DFT results

Calculations on NaCuO (I4/mmm, tetragonal) with DFT (PBE) yield a hole mass (harmonic mean over directions) of 3.613 m_e.
Calculations on an isolated sheet of PtPdS4 (+1.5% equibiaxial in-plane strain) with DFT (PBE) yield a hole mass (harmonic mean over directions) of 0.941 m_e.
With DFT (PBEsol), we obtain for Li4NCl (R-3m) (-3% biaxial strain in the (0001) plane) (remark: doubtful) a hole mass (harmonic mean over directions) of 0.986 m_e.
Measurements on unstrained Se (trigonal, P3121) find a hole mass of 1.4 m_e (density-of-states). Calculations on selenium (P3121, trigonal) ((0001) plane strained biaxially by +0.75%) with SCAN yield a hole mass (harmonic mean over directions) of 0.258 m_e.